{"compound": "the reaction Pt(CH3)2(CO)2* → Pt(CH3)2(CO)* + CO* on Si-terminated PtSi(011) (axes b < a < c) precovered with 2.5 H per nm²", "system": "1.58 nm² cell", "method": "RPBE//rev-vdW-DF2", "remark": "it may split as it lands; only an estimate, as no saddle converged", "activation barrier relative to the adsorbed reactant [eV]": 0.50}